Simulation summary

the transition state of the gas-phase reaction RuCp2 + Si(NH2)(OSiH3)3 → Ru(NH2)Cp + Si(OSiH3)3(cyclo[CHCHCHCHCH]), singlet path, step 1 of 2; second reactant: a molecular model of an amino group on oxide; surface modeled: silicon oxynitride
functional: ωB97X-D3(BJ)
remark: another of the model's groups binds in the highest saddle, which may lie too low
Ru-C distance (bond that the reaction breaks): 2.16 Å
Ru-C Mayer bond order (bond that the reaction breaks): 1.29
Si-N distance (bond that the reaction breaks): 1.81 Å
Si-N Mayer bond order (bond that the reaction breaks): 0.96
Ru-N distance (bond that the reaction forms): 2.14 Å
Ru-N Mayer bond order (bond that the reaction forms): 0.46

gaseous Ru(CO)2(tBu-dad)⁺, doublet, cation of: dicarbonyl(1,4-di-tert-butyl-1,4-diazabutadiene)ruthenium
functional: ωB97X-D3(BJ)
Ru-C distance (center to ligand): 1.896 Å
Ru-N distance (center to ligand): 2.169 Å
C-Ru-C angle: 85 degrees
smallest C-Ru-N angle: 99 degrees
largest C-Ru-N angle: 176 degrees
N-Ru-N angle: 77 degrees

the product complex of the gas-phase protolysis Ru(EtCp)(dmpd) + HI → Ru(dmpd)I + EtCpH, singlet; EtCpH: 1-ethylcyclopentadiene, dmpd: 2,4-dimethylpentadienyl
functional: ωB97X-D3(BJ)
Ru-C distance (bond that the reaction breaks): 2.14 Å
Ru-C Mayer bond order (bond that the reaction breaks): 2.30
H-I distance (bond that the reaction breaks): 2.70 Å
H-I Mayer bond order (bond that the reaction breaks): 0.00
Ru-I distance (bond that the reaction forms): 2.69 Å
Ru-I Mayer bond order (bond that the reaction forms): 0.87

product complex of the gas-phase reaction Ru(cyclo[CHCHCHCHN])(EtCp) + Si(CH3)(OSiH3)3 → Ru(cyclo[CHCHCHCHN])(CH3) + Si(OSiH3)3(cyclo[C(CH2CH3)CHCHCHCH]), singlet; second reactant: a molecular model of a methyl; surface modeled: a low-k organosilicate
functional: ωB97X-D3(BJ)
Ru-C distance (bond that the reaction breaks): 2.21 Å
Ru-C Mayer bond order (bond that the reaction breaks): 1.15
Si-C distance (bond that the reaction breaks): 3.52 Å
Si-C Mayer bond order (bond that the reaction breaks): 0.00
Ru-C distance (bond that the reaction forms): 2.14 Å
Ru-C Mayer bond order (bond that the reaction forms): 0.91